First-principles data

crystal	symmetry	system	functional	remark	result
TaNbN2	P3m1	-	PET-MAD-S 1.6 (machine-learned potential)	-	Voigt–Reuss–Hill shear modulus 59.31 GPa; Young's modulus E in the Hill approximation 164.4 GPa; elastic modulus C<sub>11</sub> 290.9 GPa; elastic modulus C<sub>12</sub> 195.1 GPa; elastic modulus C<sub>13</sub> 163.9 GPa; elastic modulus C<sub>33</sub> 626.6 GPa
AgTlMnTe2	F222	-	r²SCAN	doubtful	effective mass of electrons 0.35 m0
D022 VPt<sub>3</sub>	I4/mmm, no. 139	AFM, alternating (001) planes	PBEsol+SOC	-	calculated bandgap 0.00 eV
C12H28NiP2Se4	P21/c	at 6 GPa	DFT-LDA	-	calculated bandgap 0.85 eV
rhombohedral Fe<sub>3</sub>Pb<sub>2</sub>	R-3m, no. 166	-	MACE-MPA-0 (machine-learned potential)	-	lowest optical-branch frequency at the BZ center (negative for an imaginary mode) 48.22 1/cm
tetragonal BaCuTeF	P4/nmm, no. 129	at the lattice parameters of BaCuSeF	GGA-PBEsol	doubtful	one-third of the trace of the high-frequency dielectric tensor 7.944; long-wavelength refractive index n<sub>∞</sub> averaged over polarisation directions 2.818
HfZrCu2Ga2	P-6m2	+1% uniaxial strain along [0001]	MACE-MPA-0 (machine-learned potential)	-	volume 16.5 Å³ per atom
orthorhombic Cu<sub>2</sub>InSn	Amm2, no. 38	-	r²SCAN	-	electronic density of states near the Fermi level (within about 0.2 eV) 0.291 states/eV per atom; mean Fermi speed 12.11 10⁵ m/s; ΔE relative to Pmmn 49.44 meV per atom
orthorhombic Ba<sub>4</sub>Ga<sub>3</sub>Ge	Pmm2, no. 25	-	MACE-MPA-0 (machine-learned potential)	without LO-TO splitting	highest-frequency Γ mode without LO–TO splitting 164 1/cm
tetragonal BaAgAl<sub>6</sub>	P4/mmm, no. 123	at the lattice parameters of BaAgZn<sub>6</sub>	WC	-	electronic density of states near the Fermi level (within about 0.2 eV) 0.255 states/eV per atom
monoclinic TlTaO<sub>4</sub>	P2/c, no. 13	-	GGA-PBEsol	-	ΔE<sub>f</sub> -2.03 eV/atom
hexagonal VMnGaC	P-6m2, no. 187	-	PET-OMat-S (machine-learned potential)	-	volume 11.6 Å³ per atom
tetragonal Y<sub>3</sub>Ru<sub>2</sub>Pb	P4/mmm, no. 123	-	r²SCAN	-	ΔE<sub>f</sub> -0.46 eV/atom
orthorhombic ordered Ba<sub>0.75</sub>Sr<sub>0.25</sub>NiO<sub>2</sub>	Imm2, no. 44	-	HSE	-	calculated lowest direct band-gap energy E<sub>dir</sub> 2.939 eV
trigonal CaRh<sub>2</sub>O<sub>6</sub>	P-31m, no. 162	-	SevenNet-0 (machine-learned potential)	-	elastic modulus C<sub>44</sub> 30.43 GPa; Hill-averaged Poisson ratio 0.359; aggregate compressional wave velocity V<sub>P</sub> 4.957 km/s; transverse sound velocity v<sub>t</sub> of the polycrystalline aggregate 2.322 km/s; Debye temperature derived from elastic moduli 330.6 K
orthorhombic ordered In<sub>0.5</sub>Ga<sub>0.25</sub>Al<sub>0.25</sub>N	Amm2, no. 38	-1% strain applied along the [100] axis	HSE	-	volume 13.0 Å³ per atom